Computed values

CH<sub>3</sub>NH<sub>2</sub>* → CH<sub>2</sub>NH<sub>2</sub>* + H* on Mo(321)
functional: RPBE//rev-vdW-DF2
remark: not checked against measurements
reaction energy for separately adsorbed reactants and products: -0.58 eV

reaction dmbd* → CH3C(CH2)C(CH2)CH2* + H* on Ru(10-15), dmbd: 2,3-dimethylbutadiene
functional: r2SCAN+rVV10//rev-vdW-DF2
remark: not checked against measurements
reaction energy for separately adsorbed reactants and products: -0.30 eV